Simulation summary

At the r2SCAN+rVV10 level, a surface C atom (bonded to 3 H, and to Cl of the adsorbate; 0.9 Å below the adsorbate-free surface's top heavy atom) beside reacted Cl2 (split into CH3Cl (with CH3 from the slab, with no bond to the surface) and Cl (on Si)) on non-crystalline SiO<sub>2</sub> carrying 4.1 Si-CH<sub>3</sub> terminations per nm² of surface (adsorbed at an areal density of 0.69/nm²) (remark: one small patch, and a learned potential made the glass; other products may be lower) shows a bond distance R(C–H) of 1.09 Å and a surface–adsorbate C–Cl bond length of 1.79 Å.